DFT results

DFT-PBEsol predicts that the CoFe2 (10-10) surface [P-3m1, #164] (13.7 Å thick) has a work function of 4.45 eV.
DFT-HSE06 predicts that the ZnScMg2 (110) surface [P4mm, #99] (13.3 Å thick) has a work function of 3.55 eV.
r2SCAN+SOC gives the (110) surface of Hf5Ru4In [P4/mmm] (4.5 Å film) a work function of 4.20 eV.
DFT-HSE06 gives a (100)-oriented film of Mo4W4Nb3 (thickness t ≈ 14 Å (ordered-cell indices), Al substitution at the outermost W sites) a work function of 4.60 eV.
SCAN+rVV10 predicts that the In3Se4 (110) surface [C2/m, #12] (11.4 Å thick) has a work function of 4.62 eV.
DFT-r2SCAN predicts that the (111) surface of AuCu3-type YSn3 [Pm-3m] (10.7 Å film) has a work function of 3.89 eV.
DFT-HSE06 gives the (010) surface of Mo2P3As [Cm] (4.7 Å film) a work function of 4.27 eV.
WC predicts that the Sn3Nb2 (110) surface [Cmce, #64] (11.2 Å thick) has a work function of 4.28 eV.
DFT-PBEsol predicts that the Ir2RuW3 (110) surface [P4/mmm, #123] (7.8 Å thick) has a work function of 4.88 eV.
DFT-PBEsol gives the molybdenum dinitride (11-20) surface [P-6m2, #187] (14.4 Å thick) a work function of 3.40 eV.
OFR2 gives a neutral vacant Sb site in a sheet of Cu2Sb2Se5 (calculated in a cell of 36 atoms) (remark: doubtful) a work function of 5.38 eV.
HSE12s predicts that the Ti3WO8 (001) surface [Immm, #71] (10.0 Å thick) (remark: doubtful: this k-mesh is coarse for a metal) has a work function of 4.39 eV.
HSEsol predicts that a (11-20)-oriented film of Ag2LaCa2Ge2 (thickness t ≈ 11 Å (ordered-cell indices), Au substitution at the outermost Ag sites) has a work function of 3.32 eV.
DFT-r2SCAN predicts that the Ga2NbTa2 (100) surface [P4/mbm, #127] (10.3 Å thick) has a work function of 4.40 eV.
DFT (LDA) gives a (11-20)-oriented film of Ge4C (approx. thickness: 7 Å, orientation: {110} (parent cubic basis), substitution: Sn for outermost Ge) a work function of 4.44 eV.
DFT-HSE06 predicts that the GaZn5Ca6 (010) surface [Cmmm, #65] (7.6 Å thick) has a work function of 3.07 eV.
r2SCAN+rVV10 predicts that the Ga2Ni2ScLa (10-10) surface [P-3m1, #164] (14.7 Å thick) (remark: doubtful: the cells may differ in a second way, such as a distortion that only some of them made, so their differences needn't come from the stated change) has a work function of 3.68 eV.
DFT-PBEsol predicts that a neutral Zn vacancy in a sheet of SnZnSeTe (36-atom cell) (remark: doubtful) has a work function of 5.88 eV.
DFT-PBEsol predicts that the Al4TaTi (010) surface [Cmcm, #63] (18.2 Å thick) has a work function of 4.18 eV.
DFT-PBEsol predicts that the BiGa3 (0001) surface [P63/mmc, #194] (6.9 Å thick) has a work function of 4.18 eV.
SCAN+rVV10 predicts that the NbTaP2 (010) surface [Pc, #7] (9.4 Å thick) (remark: doubtful) has a work function of 4.10 eV.
DFT-r2SCAN gives the Zn3Mo (0001) surface [P63/mmc, #194] (6.6 Å thick) a work function of 4.44 eV.
HSEsol predicts that the AlPd3Sc2 (10-10) surface [P-3m1, #164] (3.9 Å thick) has a work function of 3.71 eV.
DFT-PBEsol gives a (100)-oriented film of CuNiLaSi2 (thickness ≈ 8 Å, indices referred to the ordered cell) a work function of 3.91 eV.
r2SCAN+rVV10 predicts that a sheet of CoTeI [Pmmn] (3 layers) has a work function of 5.27 eV.
r2SCAN+SOC gives the Sn2Au2Sr (010) surface [P21/m, #11] (9.2 Å thick) a work function of 3.94 eV.
DFT-PBEsol gives the ZnCaGe (11-20) surface [P63/mmc, #194] (6.4 Å thick) a work function of 4.10 eV.
DFT-HSE06 predicts that a neutral Te-on-Ga antisite in a sheet of GaInTe2 (calculated in a cell of 36 atoms) has a work function of 4.70 eV.
v2-sregTM gives the (110) surface of MgIrAgIn [F-43m] (9.1 Å film) (remark: doubtful) a work function of 4.33 eV.
HISS predicts that the Al2HfSc4 (10-11) surface [R-3m, #166] (8.2 Å thick) has a work function of 2.79 eV.
DFT-PBEsol predicts that the (010) surface of Ru2AgCu3 [Amm2] (3.8 Å film) has a work function of 4.50 eV.
DFT-HSE06 gives the Ga2AgSc2 (010) surface [C2/m, #12] (6.3 Å thick) a work function of 4.02 eV.